DFT results

GGA-PBEsol predicts that aluminum orthoniobate (AlNbO$_{4}$) (Imm2, No. 44) ((001) biaxial strain, ε = +2%) (remark: doubtful) has a mean electron effective mass of 1.39 electron masses.
PBE+D3(BJ) gives ordered MoSSe$_{0.25}$Te$_{0.75}$ (Pm, No. 6) ((001) biaxial strain, ε = +1%) a mean electron effective mass of 0.68 electron masses.
GGA-PBEsol gives La2YAlO6 (C2/m) a mean electron effective mass of 1.17 electron masses.
WC predicts that ordered Cd$_{0.5}$Zn$_{0.5}$S (P3m1, No. 156) (+0.75% uniaxial strain parallel to [1-100]) has a mean electron effective mass of 0.13 electron masses.